Compound & Symmetry & Case & Functional & Remark & Result & experiment \\
\hline
BaLiSr & I4mm, No. 107 & - & PBEsol & without LO-TO splitting & top zone-centre optical mode 232 cm⁻¹ & - \\
InAs & Pa-3 & - & r2SCAN & - & theoretical density 6.038 g/cm³; nearest-neighbor distance averaged over all atoms 2.617 angstrom; length of lattice vector a 7.474 angstrom; ⟨d$_{NN}$⟩ (In site, 4-fold coordination) 2.674 angstrom & InAs (cubic, F-43m): density 5.667 g/cm³ (300 K) \\
In3PAs2 & P63mc & - & GFN1-xTB (tight binding) & - & frequency of the lowest Γ-point optical mode (negative values denote imaginary frequencies) 18.54 cm⁻¹ & - \\
CsBe4As3 & P4/mmm & - & r2SCAN & - & calculated bandgap energy 0.9 eV & - \\
antiperovskite InNSc$_{3}$ & Pm$\bar{3}$m, No. 221 & -1.2% axial strain in the [110] direction & HISS & - & calculated bandgap energy 0.0 eV & - \\
NbRu$_{6}$Si$_{4}$W & I4/mmm, No. 139 & 6 GPa & HISS & - & mean atomic volume 13 A^3/atom & - \\
F$_{4}$La$_{2}$S$_{2}$Sr & I4/mmm, No. 139 & (001)-plane biaxial strain: -0.5% & r²SCAN+rVV10 & - & mean atomic volume 18 A^3/atom & - \\
GeSiTa$_{2}$Zr$_{2}$ & Cmcm, No. 63 & - & LDA & doubtful: it includes the strain energy of another functional's geometry & enthalpy of formation -0.7 eV atom⁻¹ & - \\
MoSi2-type Au2Al & I4/mmm & +1.6% uniaxial strain along [110] & LDA & without LO-TO splitting & top zone-centre optical mode 212 cm⁻¹ & - \\
O$_{6}$SbScSr$_{2}$ & R$\bar{3}$, No. 148 & - & HSE06 & - & electron effective mass 0.61 m0 & - \\
Pb$_{3}$Se$_{2}$Sn$_{3}$Te$_{4}$ & C2/m, No. 12 & - & mBEEF & doubtful & electron effective mass 0.14 m0 & - \\
Cu$_{2}$MgRh & P4/mmm, No. 123 & - & HSE06 & doubtful: it includes the strain energy of another functional's geometry & enthalpy of formation -0.3 eV atom⁻¹ & - \\
CdMgSSe & P3m1, No. 156 & - & GW (G0W0 from PBE) & - & calculated E$_{g}$ (direct) 2.886 eV & - \\
InO$_{7}$Ti$_{2}$Tl & C2, No. 5 & - & r²SCAN+D3(BJ)-ATM & - & static dielectric constant ε$_{0}$ 16 & - \\
PdPtF6 & R-3 & -1% uniaxial strain along [0001] & PBEsol+DMFT & - & maximum PM-phase persistent d-shell moment 1.765 Bohr magnetons; largest instantaneous d-shell magnetic moment 1.833 Bohr magnetons & - \\
CdO$_{2}$S$_{2}$Zn$_{3}$ & C2, No. 5 & (001)-plane biaxial strain: +3% & evGW@r²SCAN & - & calculated bandgap energy 2.4 eV & - \\
CN$_{4}$Ta$_{3}$V$_{2}$ & P$\bar{6}$m2, No. 187 & - & PET-OMat-S (machine-learned potential) & without LO-TO splitting & top zone-centre optical mode 673 cm⁻¹ & - \\
AuC$_{4}$N$_{4}$Rb$_{3}$ & R3c, No. 161 & cell parameters taken from K$_{3}$AuC$_{4}$N$_{4}$ & r²SCAN+SOC & - & calculated E$_{g}$ (direct) 4.595 eV & - \\
Cd$_{2}$Se$_{3}$TeZn$_{2}$ & Pm, No. 6 & - & r2SCAN & doubtful & static dielectric constant ε$_{0}$ 10 & - \\
C$_{7}$Ge$_{4}$Si & P3m1, No. 156 & - & HSEsol+SOC & - & calculated bandgap energy 0.0 eV & - \\
ordered In$_{0.2}$Al$_{0.8}$Sb & Imm2, No. 44 & (001)-plane biaxial strain: +3% & HSE06 & - & calculated E$_{g}$ (direct) 1.359 eV & - \\
Ag$_{2}$S$_{4}$W & I$\bar{4}$2m, No. 121 & - & rVV10 & - & mean atomic volume 25 A^3/atom & - \\
LaLi$_{2}$ScTe$_{4}$ & P2/m, No. 10 & - & r²SCAN+D3(BJ) & doubtful & average ε$_{∞}$ 8.019; direction-averaged n(0) 2.832 & - \\
MgN$_{2}$Ti & Pmmn, No. 59 & - & PET-OMAD-S (machine-learned potential) & - & enthalpy of formation -1.2 eV atom⁻¹ & - \\
Nb$_{5}$S$_{6}$Ta & P$\bar{3}$1m, No. 162 & - & r²SCAN+SOC & - & density of states within about 0.4 eV of the Fermi energy 0.594 states/eV per atom & - \\
OSSb & I4/mmm, No. 139 & - & AM05 & without LO-TO splitting & top zone-centre optical mode 504 cm⁻¹ & - \\
CrMo & Fd$\bar{3}$m, No. 227 & - & PBEsol & - & frequency of the lowest Γ-point optical mode (negative values denote imaginary frequencies) 199.0 cm⁻¹ & - \\
rock-salt ZrN & Fm-3m & +6.75% shear strain between [001] and [110] & rSCAN & - & density of states within about 0.2 eV of the Fermi energy 0.308 states/eV per atom; average band velocity magnitude at E$_{F}$ 10.41 10⁵ m/s; shearing stress (τ) 8.354 GPa & - \\
MgIn2O4 & R3m & - & r2SCAN & - & calculated E$_{g}$ (direct) 1.950 eV & - \\
FeSc & Pm$\bar{3}$m, No. 221 & - & HSE06 & - & density of states within about 0.4 eV of the Fermi energy 1.018 states/eV per atom; spin polarisation in the vicinity of the Fermi level -51.57 %; maximum local spin moment 3.060 Bohr magnetons & - \\
CuIn$_{3}$S$_{2}$Sb$_{2}$ & P$\bar{4}$m2, No. 115 & - & HSE12s & - & Hill-averaged shear modulus G$_{H}$ 23.07 GPa; Hill Young's modulus E$_{H}$ 60.40 GPa; C11 96.00 GPa; C12 29.29 GPa; C13 42.10 GPa; C33 61.00 GPa & - \\
B$_{2}$Mn$_{2}$Pt & Cmmm, No. 65 & - & r2SCAN & - & density of states within about 0.2 eV of the Fermi energy 0.416 states/eV per atom; spin polarisation in the vicinity of the Fermi level -5.78 %; maximum local spin moment 3.333 Bohr magnetons & - \\